First-principles data

Q: What does r²SCAN give for Ti4Rh4Pt5 (space group I4/m)?
A: The density of states at the Fermi energy is 0.52 per eV per atom.

Q: What does r²SCAN give for Mg6GaSn2 (space group Immm)?
A: The number of electrons in occupied 4s states per Ga atom is 1.6, the band center ε_4s − EF of occupied Ga states is -6.29 eV, the number of electrons in occupied 4p states per Ga atom is 4.0, the band center ε_4p − EF of occupied Ga states is -1.70 eV, the number of electrons in occupied 5s states per Sn atom is 1.7 and the band center ε_5s − EF of occupied Sn states is -7.48 eV.

Q: What does HSE give for NaAlTe2 (space group I-42d)?
A: The computed minimum vertical gap between the valence and conduction bands is 3.09 eV, the computed band-gap energy (incl. SOC) is 2.91 eV and the computed lowest direct bandgap including spin-orbit interaction is 2.91 eV.

Task: estimate the r²SCAN+rVV10 result for CuMg2InSe4 (space group Cm).
Answer: elastic constant C11 81.2 GPa, elastic constant C12 39.3 GPa, elastic constant C13 43.3 GPa, elastic constant C22 84.6 GPa, elastic constant C23 44.2 GPa and elastic constant C33 77.6 GPa

Measurements on GeO2 (rutile, P42/mnm) find a band gap of 4.68 eV.
Q: What does HSE give for germanium dioxide (space group C2/c)?
A: The computed electronic band gap is 5.19 eV.

Task: estimate the r²SCAN+rVV10 result for K2DyBiTe4 (space group P2/m) (remark: 4f levels left out).
Answer: E_above_hull 4 meV per atom, ρ_calc 5.59 g/cm³ and formation enthalpy with spin-orbit coupling -1.152 eV per atom

Task: estimate the r²SCAN result for Ti2FeIrSb2 (space group R3m).
Answer: maximum ρλ over the transport axes 45.2 ×10⁻¹⁶ Ω m² and current spin polarization -88 %

Task: estimate the r²SCAN result for YZn5 (space group P6/mmm).
Answer: mean imaginary part of the interband dielectric function from 800 to 2500 nm 20

Q: What does HSE give for FrMgInF6 (space group Imma)?
A: The computed minimum vertical gap between the valence and conduction bands is 6.89 eV, the computed band-gap energy (incl. SOC) is 6.81 eV and the computed lowest direct bandgap including spin-orbit interaction is 6.89 eV.

Task: estimate the r²SCAN+rVV10 result for CsSrAsS4 (space group P21/m).
Answer: electron effective mass along b 0.51 m₀, electron effective mass perpendicular to the ab plane 1.1 m₀ and me* along a 1.5 m₀

Task: estimate the r²SCAN+rVV10 result for RbCuPuS3 (space group Cmcm).
Answer: Vzz at the Rb nucleus 2.16 ×10²¹ V/m², (Vxx − Vyy)/Vzz at the Rb site 0.86, absolute value of the nuclear quadrupole coupling constant of rubidium 6.96 MHz, max. NQR freq. (Rb) 3.89 MHz, Vzz at the Cu nucleus -0.59 ×10²¹ V/m² and (Vxx − Vyy)/Vzz at the Cu site 0.57

Task: estimate the r²SCAN+rVV10 result for C16H14O6 (space group P-1).
Answer: enthalpy of formation -0.30 eV per atom

Task: estimate the r²SCAN result for TaNb3Ni2 (space group Fmm2).
Answer: mean atomic volume 15.6 Å³/atom

Q: What does r²SCAN+U give for CuFe5O8 (space group F-43m)?
A: The ratio of bulk to shear moduli (K/G) is 2.71, the longitudinal speed of sound is 7.24 km s⁻¹, the shear wave velocity is 3.60 km s⁻¹, the average sound speed v_avg is 4.04 km s⁻¹, the ΘD is 545 K and the κ_min is 1.7 W/m-K.

Q: What does r²SCAN give for TaW2 (space group P-3m1)?
A: The imaginary part of the interband dielectric function at 3 eV is 21 and the imaginary part of the interband dielectric function at 5 eV is 17.

Q: What does r²SCAN+rVV10 give for Fr2KScBr6 (space group Fm-3m)?
A: The valence-band separation Ev1 − Ev2 is 0.00 eV.